Simulation summary

[rev-vdW-DF2] a-SiO2 surface at a coverage of 4.1 OH/nm², band of the Si-O stretch of O bonded to Hf and Si (mixed with the Si-O stretch of OH bonded to Si; the lower in wavenumber of 2 such; one mode per cell) at the reacting site before the step (O)2Hf(NEtMe)2* + H2O → (O)2Hf(NEtMe)(OH)* + HNEtMe (earlier: Hf(NEtMe)4 binds at O-H and loses NEtMe as HNEtMe, then the grafted group loses NEtMe as HNEtMe to another O-H), 1.5 nm² cell (remark: such values missed their lab check in r2SCAN+rVV10; one small patch, and a learned potential made the glass): harmonic vibrational wavenumber ν̃ = 969 cm⁻¹